Q: What does r²SCAN give for SnF4 (I41/a)?
A: The shortest Sn–F bond length is 2.02 Å.

Q: What does r²SCAN give for CsK2Cu2F7 (I4/mmm)?
A: The shortest Cu–F bond length is 1.91 Å, the shortest K–F bond length is 2.61 Å and the shortest Cs–F bond length is 2.96 Å.

Task: estimate the r²SCAN+rVV10 result for Cs2BaCl4 (Pbam).
Answer: shortest Ba–Cl bond length 3.01 Å and shortest Cs–Cl bond length 3.41 Å

Task: estimate the r²SCAN result for ZrCuAuIn (F-43m).
Answer: shortest Cu–In bond length 2.86 Å, shortest Zr–Au bond length 2.86 Å and shortest Zr–Cu bond length 2.86 Å

Task: estimate the r²SCAN+rVV10 result for RbCeAuSe3 (Cmcm).
Answer: shortest Au–Se bond length 2.56 Å, shortest Ce–Se bond length 2.87 Å and shortest Rb–Se bond length 3.42 Å

Q: What does r²SCAN give for CaFe2Al9 (P6/mmm)?
A: The shortest Fe–Al bond length is 2.31 Å and the shortest Ca–Al bond length is 3.44 Å.

Task: estimate the r²SCAN result for Nb3V4Fe2 (P-1).
Answer: shortest V–Fe bond length 2.46 Å and shortest Nb–V bond length 2.87 Å

Q: What does r²SCAN+rVV10 give for GeOF2 (Pnna)?
A: The shortest Ge–F bond length is 1.70 Å and the shortest Ge–O bond length is 1.75 Å.

Task: estimate the r²SCAN+rVV10 result for ordered HgSb0.5P0.5 (R3m).
Answer: shortest Sb–P bond length 2.64 Å, shortest Hg–P bond length 2.94 Å and shortest Hg–Hg distance 2.96 Å

Task: estimate the r²SCAN+U+rVV10 result for TlFeI3 (Pnma).
Answer: shortest Fe–I bond length 2.75 Å and shortest Tl–I bond length 3.52 Å

Task: estimate the r²SCAN result for Sr2Ca5Ag2 (Cmce).
Answer: shortest Ag–Ag distance 2.82 Å, shortest Ca–Ag bond length 3.17 Å and shortest Sr–Ca bond length 4.09 Å

Q: What does r²SCAN+rVV10 give for NaPu4Br10 (I4/m)?
A: The shortest Pu–Br bond length is 3.09 Å and the shortest Na–Br bond length is 3.13 Å.